First-principles data

Compound	System	Method	Remark	Result
unmodified GaN (10-10) surface	ordered monolayer of the phosphonic acid C8H19O3P (R-PO(OH)2 → RPO3H* + H*, R = octyl, H* on a surface anion), 2-molecule cell, 4.06 molecules/nm²	optB88-vdW on rev-vdW-DF2 geometries	this kind of calculation missed its lab check; such changes were mostly too negative; protons moved, so the layer isn't quite the equation's product	change in work function on coating (the step in the vacuum level, with no band bending) 0.46 eV
bare Ni(111)	ordered monolayer of the thiol C12H23F3S (R-SH → RS* + ½ H2, R = 12,12,12-trifluorododecyl), 3.21 molecules per nm², 1 per cell	rev-vdW-DF2	this kind of calculation missed its lab check; such changes were mostly too negative	change in work function on coating -1.02 eV
bare Ag(111)	ordered monolayer of the phosphonic acid C11H25O4P (R-PO(OH)2 → RPO3H* + ½ H2, R = 11-hydroxyundecyl), 3.97 molecules per nm², 2 per cell	r2SCAN+rVV10 on rev-vdW-DF2 geometries	this kind of calculation missed its lab check; such changes were mostly too negative	change in work function on coating 0.19 eV
(111) face of bare gold	ordered monolayer of the alcohol C18H38O (R-OH → RO* + ½ H2, R = octadecyl), 1-molecule cell, 4.58 molecules/nm²	BEEF-vdW on rev-vdW-DF2 geometries	this kind of calculation missed its lab check; such changes were mostly too negative; without the herringbone reconstruction	change in work function on coating -0.70 eV